Simulation summary

At the SevenNet-0 (machine-learned potential) level, a (110) slab of MgPtNiAl [No. 216] (film thickness 12.8 Å) shows a specific surface energy of 1.12 J m-2.
According to GGA-PBEsol, a (010) slab of CsBC2F8 [No. 11] (film thickness 11.3 Å) has a specific surface energy of 0.07 J m-2.
At the r²SCAN level, a (110) slab of Fe4CoPd2Ni [No. 99] (film thickness 7.5 Å) (remark: doubtful: it includes the strain energy of another functional's geometry) shows a specific surface energy of 2.10 J m-2.
According to vdW-DF3-opt1, a (010) slab of Ba2PtAs2 [No. 12] (film thickness 4.3 Å) (remark: doubtful: it includes the strain energy of another functional's geometry) has a specific surface energy of 0.75 J m-2.
According to HSE06, a (100) slab of Sr3Au2In7 [No. 12] (film thickness 15.0 Å) (remark: doubtful: it includes the strain energy of another functional's geometry) has a specific surface energy of 0.58 J m-2.
At the PET-OMat-S (machine-learned potential) level, a (110) slab of YWC2 [No. 62] (film thickness 4.3 Å) shows a specific surface energy of 2.02 J m-2.
According to r²SCAN+SOC, a (11-20) slab of Sr2AuAl [No. 160] (film thickness 9.0 Å) (remark: doubtful: it includes the strain energy of another functional's geometry) has a specific surface energy of 0.68 J m-2.
According to LDA, a (100) slab of BaPt2Ga2 [No. 129] (film thickness 6.7 Å) (remark: doubtful: it includes the strain energy of another functional's geometry) has a specific surface energy of 1.10 J m-2.
At the GGA-PBEsol level, a (001) slab of Fe4B3 [No. 15] (film thickness 3.7 Å) shows a specific surface energy of 3.81 J m-2.
At the LDA level, the (110) surface of Mg2NiAg [P4/mmm] (6.5 Å film) (remark: doubtful: it includes the strain energy of another functional's geometry) shows a specific surface energy of 1.23 J m-2.
At the HSE06 level, a (010) slab of PtNi2B [No. 63] (film thickness 8.3 Å) (remark: doubtful: it includes the strain energy of another functional's geometry) shows a specific surface energy of 1.90 J m-2.
According to HSE06, a (100) slab of SrPtGa3 [No. 107] (film thickness 6.5 Å) (remark: doubtful: it includes the strain energy of another functional's geometry) has a specific surface energy of 0.94 J m-2.
According to r²SCAN, the (110) surface of ScHfRhCo [F-43m] (6.7 Å film) has a specific surface energy of 1.92 J m-2.
According to r²SCAN+D3(BJ), the (110) surface of Ta3In [P4/mmm] (7.2 Å film) has a specific surface energy of 2.48 J m-2.
At the vdW-DF level, a (11-20) slab of CaScCu2Ga2 [No. 164] (film thickness 8.6 Å) (remark: doubtful: it includes the strain energy of another functional's geometry) shows a specific surface energy of 1.38 J m-2.
According to LDA, a (100) slab of BeCd3S4 [No. 121] (film thickness 5.6 Å) (remark: doubtful: it includes the strain energy of another functional's geometry) has a specific surface energy of 1.35 J m-2.
According to HSE06, a (11-20) slab of PtBi2Se [No. 166] (film thickness 5.9 Å) (remark: doubtful: it includes the strain energy of another functional's geometry) has a specific surface energy of 0.54 J m-2.
According to MACE-MPA-0 (machine-learned potential), a (110) slab of MgZrZn2 [No. 123] (film thickness 10.9 Å) has a specific surface energy of 1.12 J m-2.
At the r²SCAN level, a (100) slab of Nb5W2 [No. 139] (film thickness 6.4 Å) shows a specific surface energy of 3.09 J m-2.
At the r²SCAN level, a (110) slab of Tl4ZrTe4 [No. 12] (film thickness 4.0 Å) shows a specific surface energy of 0.37 J m-2.
According to HISS, the (10-10) surface of Mg3RuRh2Sn3 [P-62m] (19.5 Å film) (remark: doubtful: it includes the strain energy of another functional's geometry) has a specific surface energy of 1.37 J m-2.
At the HISS level, the (001) surface of YRh4Ge2 [P42/mnm] (3.8 Å film) (remark: doubtful: it includes the strain energy of another functional's geometry) shows a specific surface energy of 1.95 J m-2.
At the GGA-PBEsol level, a (110) slab of MgNi2Sb [No. 225] (film thickness 8.6 Å) shows a specific surface energy of 0.89 J m-2.
According to HSEsol, a (110) slab of Mg2ZnO3 [No. 36] (film thickness 9.8 Å) (remark: doubtful: it includes the strain energy of another functional's geometry) has a specific surface energy of 1.33 J m-2.